[HSE] Na3TeF (Pm-3m), +2.4% uniaxial strain along [111]: calculated min. direct gap = 3.391 eV
[HSE] Si2ZrTiO8 (Cmm2, orthorhombic): calculated min. direct gap = 3.672 eV